Calculated properties

| compound | space group | method | remark | result |
|---|---|---|---|---|
| Cs6ZnTl6Ge6 | R-3m | HSE06 | - | calculated direct band gap 0.93 eV; calculated E_gap with SO coupling 0.78 eV |
| Cs2Hf3O6(O2) | P2_1/m | r2SCAN0 | - | calculated direct band gap 3.44 eV; ρ 5.53 g/cm^3 |
| Na2PdTeSe | Imm2 | vdW-DF-cx | - | calculated direct band gap 0.75 eV |
| NaBi2TaO6 | Pa-3 | r2SCAN | - | calculated direct band gap 3.82 eV |
| NaBa3Nd3Si6O20 | Ama2 | HSE06 | 4f levels left out | calculated direct band gap 6.40 eV |
| Ag3Au3Nb2Te8 | R3m | HSE06 | - | calculated direct band gap 1.80 eV |
| YMgScS4 | Imma | HSE06 | - | calculated direct band gap 2.68 eV |
| yttrium aluminum gallium garnet (Y3Ga3Al2O12) | - | HSE06 | - | calculated direct band gap 5.74 eV |
| EuZnGaSi5As2 | P-3m1 | HSE06 | - | calculated direct band gap 1.10 eV |
| YAgO2 | P63/mmc | HSE06 | - | calculated direct band gap 4.35 eV |
| ordered RbGa0.5Al0.5Sn2 | P2_1 | HSE06 | - | calculated direct band gap 1.10 eV |
| ordered Sn0.3Ge0.5Si0.2O2 | Cmm2 | HSE06 | - | calculated direct band gap 3.62 eV |